[r²SCAN] amorphous InGaZnO₄ cooled from the melt at 3 K/ps, O atom (bonded to 3 Ga; 3.21 Å from the defect) at an O vacancy holding one H (charge +1; as H on metal; the missing O was bonded to 2 In and 1 Zn; nearest metals Zn at 2.1 Å, In at 2.1 Å, In at 2.1 Å, Ga at 3.0 Å and Zn at 3.5 Å) (remark: such values missed their lab check; a learned potential made the glass): ¹⁷O quadrupole coupling constant (C_Q) = 6.17 MHz, quadrupole asymmetry parameter η = 0.44
[r²SCAN] amorphous phase of In-Ga-Zn-O with 2:1:1 cation stoichiometry, O atom (bonded to 2 In and 1 Ga; 3.37 Å from the defect) at an O vacancy holding two H (charge +2; as one H on metal and a hydroxyl; the missing O was bonded to 3 In; nearest metals In at 1.9 Å, In at 2.1 Å, In at 2.3 Å, In at 3.1 Å and Ga at 3.3 Å) (remark: such values missed their lab check; a learned potential made the glass): ¹⁷O quadrupole coupling constant (C_Q) = 4.40 MHz, quadrupole asymmetry parameter η = 0.82
[r²SCAN with semicore states] amorphous phase of In-Ga-Zn-O with 1:3:2 cation stoichiometry, O atom (bonded to 3 Ga at 1.85 to 1.93 Å), melt-quench model no. 2, without defects (remark: such values missed their lab check; a learned potential made the glass): ¹⁷O quadrupole coupling constant (C_Q) = 6.21 MHz
[LAK on r²SCAN geometries] amorphous phase of In-Ga-Zn-O with 4:1:1 cation stoichiometry, O atom (bonded to 3 In and 1 Zn; 3.50 Å from the defect) at an O vacancy holding one H (charge +1; as H on metal; the missing O was bonded to 4 In; nearest metals In at 2.0 Å, In at 2.1 Å, In at 2.2 Å, In at 2.8 Å and In at 3.7 Å) (remark: such values missed their lab check; a learned potential made the glass): ¹⁷O quadrupole coupling constant (C_Q) = 1.32 MHz
[r²SCAN] amorphous phase of In-Ga-Zn-O with 2:1:2 cation stoichiometry, O atom (bonded to 2 In and 2 Zn; 3.28 Å from the defect) at an O vacancy holding one H (charge -1; as H on metal; the missing O was bonded to 2 In and 2 Zn; nearest metals Zn at 2.0 Å, In at 2.1 Å, In at 2.3 Å, Zn at 2.4 Å and Ga at 2.7 Å) (remark: such values missed their lab check; a learned potential made the glass; it may ionize in a larger cell; metals trap two of the electrons, and in HSE06 such forms are almost never as stable as charge +1; the sign means little, as η is near 1): ¹⁷O quadrupole coupling constant (C_Q) = -1.12 MHz, quadrupole asymmetry parameter η = 0.93
[r²SCAN] amorphous oxide of In and Zn in the atomic ratio 1:3, O atom (bonded to 4 Zn at 1.91 to 2.05 Å), melt-quench model no. 4, without defects (remark: such values missed their lab check; a learned potential made the glass; the sign means little, as η is near 1): ¹⁷O quadrupole coupling constant (C_Q) = 2.70 MHz, quadrupole asymmetry parameter η = 0.90
[r²SCAN with semicore states] amorphous oxide of In and Ga in the atomic ratio 1:1, O atom (bonded to 2 In and 2 Ga at 1.86 to 2.52 Å), melt-quench model no. 2, without defects (remark: such values missed their lab check; a learned potential made the glass): ¹⁷O quadrupole coupling constant (C_Q) = 4.37 MHz
[HSE06 on r²SCAN geometries] amorphous In-Ga-Zn oxide (In:Ga:Zn = 10:1:1), O atom (bonded to 4 In; 2.86 Å from the defect) at interstitial H (charge -1; as a hydroxyl; nearest metals In at 2.4 Å, In at 2.5 Å, In at 2.6 Å, In at 2.9 Å and In at 3.1 Å) (remark: such values missed their lab check; a learned potential made the glass; it may ionize in a larger cell; metals trap two of the electrons, and in HSE06 such forms are almost never as stable as charge +1): ¹⁷O quadrupole coupling constant (C_Q) = 2.17 MHz
[r²SCAN] amorphous oxide of In and Ga in the atomic ratio 2:1, O atom (bonded to 1 In and 2 Ga at 1.89 to 2.18 Å), melt-quench model no. 1, without defects (remark: such values missed their lab check; a learned potential made the glass): ¹⁷O quadrupole coupling constant (C_Q) = 5.81 MHz, quadrupole asymmetry parameter η = 0.60
[LAK on r²SCAN geometries] amorphous In-Zn oxide (In:Zn = 1:1), O atom (bonded to 3 In; 3.43 Å from the defect) at interstitial H (charge -1; as a hydroxyl; nearest metals In at 2.7 Å, In at 2.7 Å, In at 2.9 Å, In at 3.1 Å and Zn at 3.1 Å) (remark: such values missed their lab check; a learned potential made the glass; it may ionize in a larger cell; metals trap two of the electrons, and in HSE06 such forms are almost never as stable as charge +1; includes a lasting rearrangement of the glass): ¹⁷O quadrupole coupling constant (C_Q) = 4.94 MHz
[LAK on r²SCAN geometries] amorphous phase of In-Ga-Zn-O with 2:2:1 cation stoichiometry, O atom (bonded to 1 In, 2 Ga and 1 Zn at 1.87 to 2.43 Å), melt-quench model no. 6, without defects (remark: such values missed their lab check; a learned potential made the glass; the sign means little, as η is near 1): ¹⁷O quadrupole coupling constant (C_Q) = -3.31 MHz
[HSE06 on r²SCAN geometries] amorphous Ga-Zn oxide (Ga:Zn = 1:5), O atom (bonded to 4 Zn; 3.44 Å from the defect) at interstitial H (charge -1; as H on metal; nearest metals Zn at 1.6 Å, Zn at 1.7 Å, Zn at 2.2 Å, Zn at 2.8 Å and Zn at 3.2 Å) (remark: such values missed their lab check; a learned potential made the glass; usually not the lowest form at this charge; includes a lasting rearrangement of the glass): ¹⁷O quadrupole coupling constant (C_Q) = 1.87 MHz